[RPBE//r2SCAN+rVV10] RuAl(110) slab, initially bare, with F surface coverage of 23.9 atoms per square nanometre, removal of one surface atom as Ru(g), surface unit cell of 1.00 nm² (remark: not checked against measurements; a rebuilt layer, which a real surface needn't reach; an upper bound; r2SCAN+rVV10's magnetism here may be an artefact): removal energy at the easiest site found, with any ligands taken from the surface = 5.57 eV
[optB88-vdW//rev-vdW-DF2] the reaction MoBr4* → MoBr3* + Br* on Mo(110) (remark: the same calculation in rev-vdW-DF2 missed its lab check; the path may rise further; it probably has a faster way to split; only an estimate, as no saddle converged; a reactant or product has no intact minimum; further bonds break past the saddle): activation barrier relative to the adsorbed reactant = 0.00 eV, ETS − E(gas-phase reactant) = -6.23 eV
[RPBE on r2SCAN+rVV10 geometries] single Pt atom on free-standing monolayer 1H-WSe₂ with a V_WSe3 vacancy complex (one W and three neighbouring Se, cut from the upper face) (remark: the same calculation in r2SCAN+rVV10 missed its lab check): maximum binding energy over all sites, relative to the free atom (positive = bound) = 5.69 eV, energy relative to an adatom on the pristine sheet at its deepest site = -3.96 eV
[LAK on r2SCAN geometries] amorphous In-Ga-Zn-O (In:Ga:Zn = 5:1:3), O atom (neighbours Ga at 1.86 Å (which has 4 O), In at 2.08 Å (5 O), In at 2.15 Å (6 O); 2.49 Å from the defect) at interstitial H (charge -1; as H on metal; nearest metals In at 1.8 Å, Ga at 2.0 Å, Ga at 2.6 Å, Zn at 2.8 Å and In at 3.4 Å) (remark: such values missed their lab check; a learned potential made the glass; usually not the lowest form at this charge): ¹⁷O quadrupolar coupling constant C_Q = 5.08 MHz, quadrupolar asymmetry = 0.34